{"compound": "GePb3Ti8", "space_group": "Imm2", "method": "vdW-DF3-opt2", "remark": "doubtful: it includes the strain energy of another functional's geometry", "mixing energy relative to Ti2Ge and Ti2Pb in the P63/mmc structure [meV per atom]": 13.70}